1. an isolated pair of neutral Mg and Tc atoms, lowest electronic state found, spin-unrestricted: scalar-relativistic r²SCAN ⟨S²⟩ at 0.5 Å 0.89, ⟨S²⟩ at 0.6 Å 0.88, ⟨S²⟩ at 0.7 Å 1.91, ⟨S²⟩ at 0.8 Å 3.80, ⟨S²⟩ at 0.9 Å 1.01, ⟨S²⟩ at 1 Å 0.76
2. neutral Cd atom interacting with a neutral Lu atom in vacuum, lowest-lying state found, unrestricted orbitals: scalar-relativistic r²SCAN ⟨S²⟩ at 0.4 Å 3.76, ⟨S²⟩ at 0.45 Å 8.76, ⟨S²⟩ at 0.5 Å 8.76, ⟨S²⟩ at 0.6 Å 8.75, ⟨S²⟩ at 0.7 Å 3.87, ⟨S²⟩ at 0.8 Å 3.77
3. neutral B atom interacting with a neutral Sn atom in vacuum, lowest-lying state found, unrestricted orbitals: scalar-relativistic r²SCAN ⟨S²⟩ at 0.4 Å 0.75, ⟨S²⟩ at 0.45 Å 0.75, ⟨S²⟩ at 0.5 Å 0.76, ⟨S²⟩ at 0.6 Å 0.76, ⟨S²⟩ at 0.7 Å 0.76, ⟨S²⟩ at 0.8 Å 0.76
4. neutral Ar atom interacting with a neutral Kr atom in vacuum, lowest-lying state found, unrestricted orbitals: scalar-relativistic r²SCAN ⟨S²⟩ at 0.2 Å 0.00, ⟨S²⟩ at 0.25 Å 0.00, ⟨S²⟩ at 0.3 Å 0.00, ⟨S²⟩ at 0.35 Å 0.00, ⟨S²⟩ at 0.4 Å 0.00, ⟨S²⟩ at 0.45 Å 2.00
5. an isolated pair of neutral Ni and As atoms, lowest electronic state found, spin-unrestricted: scalar-relativistic r²SCAN ⟨S²⟩ at 2 Å 3.76
6. neutral S atom interacting with a neutral V atom in vacuum, lowest-lying state found, unrestricted orbitals: scalar-relativistic r²SCAN ⟨S²⟩ at 1.8 Å 3.83
7. neutral Ba atom interacting with a neutral Hf atom in vacuum, lowest-lying state found, unrestricted orbitals: scalar-relativistic r²SCAN ⟨S²⟩ at 0.4 Å 0.00, ⟨S²⟩ at 0.45 Å 0.00, ⟨S²⟩ at 0.5 Å 2.00, ⟨S²⟩ at 0.6 Å 1.00, ⟨S²⟩ at 0.7 Å 1.03, ⟨S²⟩ at 0.8 Å 2.01
8. neutral Mg atom interacting with a neutral Hg atom in vacuum, lowest-lying state found, unrestricted orbitals: scalar-relativistic r²SCAN ⟨S²⟩ at 0.6 Å 0.00, ⟨S²⟩ at 0.7 Å 0.00, ⟨S²⟩ at 0.8 Å 2.01, ⟨S²⟩ at 0.9 Å 6.00, ⟨S²⟩ at 1 Å 6.00, ⟨S²⟩ at 1.1 Å 2.31
9. neutral Co atom interacting with a neutral Sn atom in vacuum, lowest-lying state found, unrestricted orbitals: scalar-relativistic r²SCAN ⟨S²⟩ at 0.3 Å 0.75, ⟨S²⟩ at 0.35 Å 3.78, ⟨S²⟩ at 0.4 Å 0.78, ⟨S²⟩ at 0.45 Å 3.75, ⟨S²⟩ at 0.5 Å 3.76, ⟨S²⟩ at 0.6 Å 0.76
10. an isolated pair of neutral Xe and Ta atoms, lowest electronic state found, spin-unrestricted: scalar-relativistic r²SCAN ⟨S²⟩ at 2.6 Å 8.76, ⟨S²⟩ at 2.8 Å 8.76, ⟨S²⟩ at 3 Å 3.79, ⟨S²⟩ at 3.25 Å 3.80, ⟨S²⟩ at 3.5 Å 3.79
11. neutral Mg atom interacting with a neutral Al atom in vacuum, lowest-lying state found, unrestricted orbitals: scalar-relativistic r²SCAN ⟨S²⟩ at 0.1 Å 0.75, ⟨S²⟩ at 0.125 Å 0.75, ⟨S²⟩ at 0.15 Å 0.75, ⟨S²⟩ at 0.2 Å 0.75, ⟨S²⟩ at 0.25 Å 0.76, ⟨S²⟩ at 0.3 Å 0.76
12. neutral Si atom interacting with a neutral Sr atom in vacuum, lowest-lying state found, unrestricted orbitals: scalar-relativistic r²SCAN ⟨S²⟩ at 0.2 Å 2.00, ⟨S²⟩ at 0.25 Å 2.01, ⟨S²⟩ at 0.3 Å 2.01, ⟨S²⟩ at 0.35 Å 2.00, ⟨S²⟩ at 0.4 Å 2.00, ⟨S²⟩ at 0.45 Å 2.00
13. neutral B atom interacting with a neutral Si atom in vacuum, lowest-lying state found, unrestricted orbitals: scalar-relativistic r²SCAN ⟨S²⟩ at 0.07 Å 0.75, ⟨S²⟩ at 0.1 Å 0.75, ⟨S²⟩ at 0.125 Å 0.75, ⟨S²⟩ at 0.15 Å 0.75, ⟨S²⟩ at 0.2 Å 0.75, ⟨S²⟩ at 0.25 Å 0.77
14. neutral S atom interacting with a neutral Fe atom in vacuum, lowest-lying state found, unrestricted orbitals: scalar-relativistic r²SCAN ⟨S²⟩ at 1.1 Å 6.01, ⟨S²⟩ at 1.2 Å 6.01, ⟨S²⟩ at 1.3 Å 6.01, ⟨S²⟩ at 1.4 Å 6.01, ⟨S²⟩ at 1.5 Å 6.02, ⟨S²⟩ at 1.6 Å 6.03
15. an isolated pair of neutral N and Ti atoms, lowest electronic state found, spin-unrestricted: scalar-relativistic r²SCAN ⟨S²⟩ at 0.35 Å 0.75, ⟨S²⟩ at 0.4 Å 0.75, ⟨S²⟩ at 0.45 Å 3.75, ⟨S²⟩ at 0.5 Å 3.75, ⟨S²⟩ at 0.6 Å 3.75, ⟨S²⟩ at 0.7 Å 3.75
16. neutral P atom interacting with a neutral Bi atom in vacuum, lowest-lying state found, unrestricted orbitals: scalar-relativistic r²SCAN ⟨S²⟩ at 0.3 Å 2.00, ⟨S²⟩ at 0.35 Å 2.00, ⟨S²⟩ at 0.4 Å 2.01, ⟨S²⟩ at 0.45 Å 6.01, ⟨S²⟩ at 0.5 Å 2.26, ⟨S²⟩ at 0.6 Å 2.01